{"compound": "Ag3AuF12", "space_group": "P-1", "method": "PBEsol+U", "electronic permittivity": 5.05, "ionic permittivity": 2.22, "refractive index": 2.25, "birefringence": 0.606, "reflectance below the gap": 0.147, "electronic polarisability [Å³ per formula unit]": 32.0}
{"compound": "KLaGeSe4", "space_group": "No. 4", "method": "DFT-HSE06", "electronic permittivity": 5.14, "refractive index": 2.27, "birefringence": 0.296, "reflectance below the gap": 0.150, "electronic polarisability [Å³ per formula unit]": 28.5}
{"compound": "C5H8LiNO4", "space_group": "No. 1", "method": "DFT-HSE06", "electronic permittivity": 2.48, "refractive index": 1.57, "birefringence": 0.087, "reflectance below the gap": 0.050, "electronic polarisability [Å³ per formula unit]": 12.0}
{"compound": "thortveitite-type In2Ge2O7", "space_group": "No. 12", "method": "DFT-r2SCAN", "remark": "has imaginary modes", "electronic permittivity": 3.59, "refractive index": 1.89, "birefringence": 0.062, "reflectance below the gap": 0.095, "electronic polarisability [Å³ per formula unit]": 15.8, "highest polar longitudinal frequency [cm-1]": 1062}
{"compound": "CaSnP4O12", "space_group": "C2/c", "method": "DFT-HSE06", "electronic permittivity": 2.59, "refractive index": 1.61, "birefringence": 0.034, "reflectance below the gap": 0.055, "electronic polarisability [Å³ per formula unit]": 22.4}
{"compound": "NaCuTe", "space_group": "P4/nmm", "method": "DFT-r2SCAN", "remark": "has imaginary modes", "electronic permittivity": 7.49, "refractive index": 2.74, "birefringence": 0.285, "reflectance below the gap": 0.216, "electronic polarisability [Å³ per formula unit]": 11.0, "highest polar longitudinal frequency [cm-1]": 182}
{"compound": "Y2SiO4Se", "space_group": "No. 57", "method": "DFT-HSE06", "electronic permittivity": 4.58, "refractive index": 2.14, "birefringence": 0.022, "reflectance below the gap": 0.132, "electronic polarisability [Å³ per formula unit]": 14.6}
{"compound": "Cs7Au5O2", "space_group": "No. 71", "method": "DFT-r2SCAN", "electronic permittivity": 4.23, "ionic permittivity": 5.54, "refractive index": 2.06, "birefringence": 0.072, "reflectance below the gap": 0.120, "electronic polarisability [Å³ per formula unit]": 62.2}
{"compound": "Ca2PtO4", "space_group": "No. 55", "method": "DFT-r2SCAN", "electronic permittivity": 4.83, "ionic permittivity": 6.14, "refractive index": 2.20, "birefringence": 0.377, "reflectance below the gap": 0.140, "electronic polarisability [Å³ per formula unit]": 11.8}
{"compound": "Ti2OF5", "space_group": "No. 154", "method": "r2SCAN+U and HSE06", "remark": "has imaginary modes", "electronic permittivity": 4.14, "refractive index": 2.03, "birefringence": 0.408, "reflectance below the gap": 0.116, "electronic polarisability [Å³ per formula unit]": 13.7, "highest polar longitudinal frequency [cm-1]": 681}
{"compound": "InMoO4", "space_group": "No. 14", "method": "r2SCAN+U and HSE06", "electronic permittivity": 5.67, "ionic permittivity": 17.9, "refractive index": 2.38, "birefringence": 0.083, "reflectance below the gap": 0.167, "electronic polarisability [Å³ per formula unit]": 10.5}
{"compound": "YPSe3S", "space_group": "No. 2", "method": "DFT-HSE06", "electronic permittivity": 5.59, "refractive index": 2.36, "birefringence": 0.301, "reflectance below the gap": 0.164, "electronic polarisability [Å³ per formula unit]": 22.4}
{"compound": "FeWO4Cl", "space_group": "No. 129", "method": "DFT-HSE06", "electronic permittivity": 3.89, "refractive index": 1.97, "birefringence": 0.008, "reflectance below the gap": 0.107, "electronic polarisability [Å³ per formula unit]": 13.4}
{"compound": "YTa3N6", "space_group": "No. 11", "method": "DFT-r2SCAN", "remark": "has imaginary modes", "electronic permittivity": 11.4, "refractive index": 3.37, "birefringence": 0.310, "reflectance below the gap": 0.294, "electronic polarisability [Å³ per formula unit]": 21.0, "highest polar longitudinal frequency [cm-1]": 789}
{"compound": "CaCd2P2", "space_group": "P-3m1", "method": "DFT-r2SCAN", "electronic permittivity": 9.91, "ionic permittivity": 10.2, "refractive index": 3.15, "birefringence": 0.071, "reflectance below the gap": 0.268, "electronic polarisability [Å³ per formula unit]": 20.0}
{"compound": "Ni(HSeO3)2·4H2O", "space_group": "No. 15", "method": "r2SCAN+U+rVV10 and HSE06", "electronic permittivity": 2.53, "ionic permittivity": 3.06, "refractive index": 1.59, "birefringence": 0.094, "reflectance below the gap": 0.052, "electronic polarisability [Å³ per formula unit]": 18.8}
{"compound": "BaAgBiSe3", "space_group": "No. 11", "method": "r2SCAN and r2SCAN+rVV10", "electronic permittivity": 8.61, "ionic permittivity": 23.0, "refractive index": 2.93, "birefringence": 0.447, "reflectance below the gap": 0.242, "electronic polarisability [Å³ per formula unit]": 29.4}
{"compound": "BaSrMg2F8", "space_group": "No. 82", "method": "DFT-r2SCAN", "electronic permittivity": 2.08, "ionic permittivity": 7.87, "refractive index": 1.44, "birefringence": 0.008, "reflectance below the gap": 0.033, "electronic polarisability [Å³ per formula unit]": 11.6}
{"compound": "AgPd(BF4)F2", "space_group": "No. 1", "method": "DFT-HSE06", "electronic permittivity": 2.46, "refractive index": 1.57, "birefringence": 0.147, "reflectance below the gap": 0.049, "electronic polarisability [Å³ per formula unit]": 9.77}
{"compound": "KHoP4O12", "space_group": "No. 15", "method": "DFT-HSE06", "electronic permittivity": 2.54, "refractive index": 1.59, "birefringence": 0.008, "reflectance below the gap": 0.052, "electronic polarisability [Å³ per formula unit]": 18.8}
{"compound": "Ba3V2O8", "space_group": "R-3m", "method": "DFT-HSE06", "electronic permittivity": 3.53, "refractive index": 1.88, "birefringence": 0.015, "reflectance below the gap": 0.093, "electronic polarisability [Å³ per formula unit]": 22.6}
{"compound": "BiGa2O2(AsO4)", "space_group": "No. 15", "method": "DFT-HSE06", "electronic permittivity": 3.99, "refractive index": 2.00, "birefringence": 0.164, "reflectance below the gap": 0.111, "electronic polarisability [Å³ per formula unit]": 16.7}
{"compound": "Sr4MgSi2N6", "space_group": "No. 70", "method": "DFT-r2SCAN", "electronic permittivity": 4.73, "ionic permittivity": 13.2, "refractive index": 2.18, "birefringence": 0.036, "reflectance below the gap": 0.137, "electronic polarisability [Å³ per formula unit]": 26.5}
{"compound": "CsY(BH4)4", "space_group": "No. 88", "method": "DFT-r2SCAN", "remark": "has imaginary modes", "electronic permittivity": 2.37, "refractive index": 1.54, "birefringence": 0.007, "reflectance below the gap": 0.045, "electronic polarisability [Å³ per formula unit]": 20.1, "highest polar longitudinal frequency [cm-1]": 2579}